First-principles data

- antiperovskite Ca₃SbN, +2% [110] uniaxial strain: DFT (PBE) (remark: without LO-TO splitting) ω_max(Γ) 328 1/cm